HSE06 (partly with r²SCAN force constants) + T-matrix and Boltzmann transport run on InP, point defect Cu(i), 1E20 defects/cc, defect charge +1, free-carrier scattering off (remark: the same calculation in r2SCAN missed its lab check on dopants that give free carriers; the defect's scattering is probably a little low; rough, as it relaxed to another structure than r2SCAN's; that move may be an artifact of one k-point) finished: mean phonon-defect scattering rate (0.5 THz) = 0.026 ns⁻¹, mean phonon-defect scattering rate (1 THz) = 1.7 ns⁻¹, mean phonon-defect scattering rate (1.5 THz) = 110 ns⁻¹, mean phonon-defect scattering rate (2 THz) = 52 ns⁻¹, mean phonon-defect scattering rate (3 THz) = 21 ns⁻¹
PBEsol (partly with r²SCAN force constants) + T-matrix and Boltzmann transport run on AlSb, point defect Si(Al), 1×10²⁰ cm⁻³ defects in the -1 charge state, Si displaced on relaxation into an interstitial–vacancy-like pair, without phonon–carrier scattering (remark: the same calculation in r2SCAN missed its lab check on dopants that give free carriers; the defect's scattering is probably a little low; from a small supercell, whose images affect the defect strongly) finished: mean phonon-defect scattering rate (0.5 THz) = 0.25 ns⁻¹, mean phonon-defect scattering rate (1 THz) = 17 ns⁻¹, mean phonon-defect scattering rate (1.5 THz) = 90 ns⁻¹, mean phonon-defect scattering rate (2 THz) = 87 ns⁻¹, mean phonon-defect scattering rate (3 THz) = 83 ns⁻¹
r²SCAN + T-matrix and Boltzmann transport run on Si, point defect Rh(Si), charge state q = 0, spin S = 1/2, defect density 1×10²⁰ cm⁻³ (remark: this method missed its lab check; leaves out scattering by the defect's spin or reorientation; rough, as its electronic state depends on the k-points) finished: mean phonon-defect scattering rate (1 THz) = 3.2 ns⁻¹, mean phonon-defect scattering rate (1.5 THz) = 68 ns⁻¹, mean phonon-defect scattering rate (2 THz) = 500 ns⁻¹, mean phonon-defect scattering rate (3 THz) = 200 ns⁻¹, mean phonon-defect scattering rate (4 THz) = 130 ns⁻¹, mean phonon-defect scattering rate (6 THz) = 110 ns⁻¹
HSE06 (partly with r²SCAN force constants) + T-matrix and Boltzmann transport run on ZnO, point defect Br(O), 1E20 defects/cc, defect charge +1, free-carrier scattering off (remark: the same calculation in r2SCAN missed its lab check on dopants that give free carriers; the defect's scattering is probably a little low) finished: mean phonon-defect scattering rate (1.5 THz) = 5.6 ns⁻¹, mean phonon-defect scattering rate (2 THz) = 77 ns⁻¹, mean phonon-defect scattering rate (3 THz) = 58 ns⁻¹, mean phonon-defect scattering rate (4 THz) = 61 ns⁻¹
r²SCAN + T-matrix and Boltzmann transport run on diamond (C), point defect Fe(C), q = +1, 1 unpaired spin, defect density 1e20 cm⁻³, without phonon-carrier scattering (remark: this method missed its lab check on dopants that give free carriers; leaves out scattering by the defect's spin or reorientation) finished: mean phonon-defect scattering rate (4 THz) = 1.6 ns⁻¹, mean phonon-defect scattering rate (6 THz) = 43 ns⁻¹, mean phonon-defect scattering rate (8 THz) = 440 ns⁻¹, mean phonon-defect scattering rate (12 THz) = 56 ns⁻¹, mean phonon-defect scattering rate (16 THz) = 110 ns⁻¹, mean phonon-defect scattering rate (24 THz) = 100 ns⁻¹
HSE06 (partly with r²SCAN force constants) + T-matrix and Boltzmann transport run on InAs, point defect Cr(In), charge state +1, 2 unpaired electrons, free-carrier scattering neglected, defect concentration 1 × 10²⁰ cm⁻³ (remark: the same calculation in r2SCAN missed its lab check on dopants that give free carriers; the defect's scattering is probably a little low; leaves out scattering by the defect's spin or reorientation) finished: mean phonon-defect scattering rate (0.5 THz) = 0.12 ns⁻¹, mean phonon-defect scattering rate (1 THz) = 3.4 ns⁻¹, mean phonon-defect scattering rate (1.5 THz) = 26 ns⁻¹, mean phonon-defect scattering rate (2 THz) = 66 ns⁻¹
r²SCAN + T-matrix and Boltzmann transport run on zinc-blende ZnSe in F-43m, H on Se's site, charge +1, H relaxed off the site, no free-carrier scattering, 1e20 defects/cm³ (remark: this method missed its lab check on dopants that give free carriers; the defect's scattering is probably a little low) finished: mean phonon-defect scattering rate (0.5 THz) = 0.30 ns⁻¹, mean phonon-defect scattering rate (1 THz) = 7.9 ns⁻¹, mean phonon-defect scattering rate (1.5 THz) = 64 ns⁻¹, mean phonon-defect scattering rate (2 THz) = 69 ns⁻¹, mean phonon-defect scattering rate (3 THz) = 72 ns⁻¹
PBEsol (partly with r²SCAN force constants) + T-matrix and Boltzmann transport run on argutite (GeO2), oxygen vacancies, electrically neutral, 1x10^20 defects/cc (remark: the same calculation in r2SCAN missed its lab check; a lower structure may have been missed; this charge state may not be the stable one) finished: mean phonon-defect scattering rate (1.5 THz) = 2.3 ns⁻¹, mean phonon-defect scattering rate (2 THz) = 11 ns⁻¹, mean phonon-defect scattering rate (3 THz) = 180 ns⁻¹, mean phonon-defect scattering rate (4 THz) = 77 ns⁻¹, mean phonon-defect scattering rate (6 THz) = 63 ns⁻¹, mean phonon-defect scattering rate (8 THz) = 80 ns⁻¹
r²SCAN + T-matrix and Boltzmann transport run on GaN, point defect Si(N), charge state q = 0, spin S = 1/2, defect density 1×10²⁰ cm⁻³ (remark: this method missed its lab check; leaves out scattering by the defect's spin or reorientation; the change in the bonds probably reaches beyond the atoms calculated) finished: mean phonon-defect scattering rate (1 THz) = 0.85 ns⁻¹, mean phonon-defect scattering rate (1.5 THz) = 5.3 ns⁻¹, mean phonon-defect scattering rate (2 THz) = 23 ns⁻¹, mean phonon-defect scattering rate (3 THz) = 140 ns⁻¹, mean phonon-defect scattering rate (4 THz) = 160 ns⁻¹, mean phonon-defect scattering rate (6 THz) = 82 ns⁻¹
PBEsol (partly with r²SCAN force constants) + T-matrix and Boltzmann transport run on ZnInGaO4 in R3m, point defect Ti(In), ordered host, 1×10²⁰ defects per cm³ in charge state +1, excluding free-carrier scattering (remark: the same calculation in r2SCAN missed its lab check on dopants that give free carriers; the defect's scattering is probably a little low; the real, disordered material conducts heat much less well) finished: mean phonon-defect scattering rate (3 THz) = 33 ns⁻¹